{"compound": "Ru4RhNi", "space_group": "P3m1", "system": "(11-20) slab, 6.7 Å film", "method": "HISS", "density of states within about 0.2 eV of the Fermi level [states/eV per atom]": 0.747}
{"compound": "Mg5HfAu6", "space_group": "P-1", "method": "BEEF-vdW", "density of states within about 0.4 eV of the Fermi level [states/eV per atom]": 0.390}
{"compound": "LaPTe", "space_group": "Pnma", "method": "r2SCAN+D4", "energy of formation [eV per atom]": -1.4}
{"compound": "MoCoNi2Si5", "space_group": "Imm2", "system": "(100) slab, 5.7 Å film", "method": "DFT-r2SCAN", "mean distance to the nearest neighbour [Å]": 2.305, "distance between the film's outermost nuclei [Å]": 3.953, "shortest distance between two atoms [Å]": 2.252}
{"compound": "NbW3S7Te", "space_group": "P3m1", "method": "GFN1-xTB (tight binding)", "density of states within about 0.4 eV of the Fermi level [states/eV per atom]": 0.276}
{"compound": "Ir4Mg3Si", "space_group": "Fmmm", "method": "MACE-MPA-0 (machine-learned potential)", "volume [Å³ per atom]": 14}
{"compound": "NaPSe3", "space_group": "C2/m", "system": "(010) slab, 15.3 Å film", "method": "GAM", "remark": "doubtful: it includes the strain energy of another functional's geometry", "surface energy [J/m²]": 0.2}
{"compound": "ordered Ga0.7Al0.3", "space_group": "P-1", "system": "substitutional Sn on the Ga site (Sn_Ga) (site 4 of 4), 1 in 28", "method": "DFT-PBEsol", "remark": "doubtful: the cells may differ in a second way, such as a distortion that only some of them made, so their differences needn't come from the stated change", "lattice constant a [Å]": 2.915, "lattice constant b [Å]": 5.816, "lattice constant c [Å]": 10.54, "mean distance from the doped site to its 12 nearest neighbours [Å]": 3.011, "change in volume per atom [%]": 2.267}
{"compound": "Fe9PtPdNi", "space_group": "Pm", "system": "neutral Fe vacancy (next to 8 Fe, 2 Ni, 1 Pd and 1 Pt), 24-atom cell", "method": "DFT-PBEsol", "mean outward shift of the defect site's first shell of neighbours [Å]": -0.033, "largest shift of a host atom [Å]": 0.081}
{"compound": "ordered GaP0.625As0.375", "space_group": "P3m1", "system": "substitutional Al on the Ga site (Al_Ga) (site 2 of 8), 1 in 24", "method": "r2SCAN+D3(BJ)", "substitution energy [eV]": -0.4}
{"compound": "Zr4N3", "space_group": "P-1", "system": "substitutional P on the N site (P_N) (site 1 of 2), 1 in 12", "method": "vdW-DF3-opt1", "density of states within about 0.4 eV of the Fermi level [states/eV per atom]": 0.399}
{"compound": "Hf2Zr2NbN5", "space_group": "C2", "method": "DFT-PBEsol", "density of states within about 0.4 eV of the Fermi level [states/eV per atom]": 0.347}
{"compound": "Sr2PtH4", "space_group": "I4/mmm", "method": "rev-vdW-DF2", "theoretical widest gap near the Fermi level [eV]": 1.059, "theoretical gap between filled and empty levels [eV]": 1.059}
{"compound": "Cs2AgAuCl2Br4", "space_group": "I4/mmm", "system": "substitutional I on the Cl site (I_Cl), 1 in 8", "method": "DFT-PBEsol", "substitution energy [eV]": 0.5}
{"compound": "ordered Rb0.5Li0.5Br", "space_group": "Immm", "system": "(100) slab, 8.5 Å film", "method": "DFT-HSE06", "ionization potential [eV]": 6.8}
{"compound": "Mo2NiAl5", "space_group": "P4/mmm", "method": "HSE12", "density of states within about 0.4 eV of the Fermi level [states/eV per atom]": 0.297}
{"compound": "Ta5Cr", "space_group": "C2/m", "system": "(110) slab, 9.1 Å film", "method": "DFT-r2SCAN", "surface energy [J/m²]": 2.9}
{"compound": "CrRu2", "space_group": "C2/m", "system": "(001) slab, 6.0 Å film", "method": "DFT-r2SCAN", "remark": "doubtful", "work function [eV]": 4.8}
{"compound": "Te2O3ClF", "space_group": "P1", "method": "r2SCAN+D3(BJ)", "theoretical band gap [eV]": 3.2}
{"compound": "TiMnIrSn", "space_group": "F-43m", "system": "neutral Sn-on-Mn antisite defect (Sn_Mn), 32-atom cell, from the pure elements", "method": "DFT-r2SCAN", "remark": "doubtful: the cells may be in different spin or electronic states, so their differences needn't come from the stated change", "defect formation energy [eV]": 4.0}
{"compound": "PdAuAg6", "space_group": "P-6m2", "system": "substitutional Cu on the Au site (Cu_Au), 1 in 6", "method": "vdW-DF3-opt1", "remark": "doubtful: it includes the strain energy of another functional's geometry", "substitution energy [eV]": 0.5}
{"compound": "α-Ti", "space_group": "P63/mmc", "method": "DFT (LDA)", "density of states within about 0.2 eV of the Fermi level [states/eV per atom]": 1.239, "mean Fermi velocity [10⁵ m/s]": 2.541}
{"compound": "TaIrCo", "space_group": "P63/mmc", "method": "DFT-r2SCAN", "volume [Å³ per atom]": 14}
{"compound": "Ru6Pt4CuNiAl4", "space_group": "I4/mmm", "method": "PET-OMat-S (machine-learned potential)", "shear modulus (Hill average) [GPa]": 105.6, "Young's modulus (Hill average) [GPa]": 270.7, "highest zone-centre vibration of the computed cell [cm⁻¹]": 360.0, "energy of mixing from Ru3Pt2NiAl2 and Ru3Pt2CuAl2 in the P4/mmm structure [meV/atom]": -1.105, "Poisson's ratio (Hill average)": 0.282, "longitudinal speed of sound in a polycrystal [km/s]": 5.366}